Calculated properties

A Ge–Mg defect pair (Ge_Al–Mg_Al) in wurtzite aluminum nitride [P63mc, No. 186] (charge -1, spin 1/2, about C1 symmetry, nucleus: Al with 4 N at 1.84 to 1.90 Å, 3.22 Å from the atom with the most spin) was studied in DD-PBE0 on HSE06 geometries (remark: this charge is never the stable one; the isotropic part lacks core polarization), where its isotropic ²⁷Al hyperfine coupling a equals 22.3 MHz and its axial ²⁷Al hyperfine coupling b (A∥ = a + 2b) equals 2.13 MHz.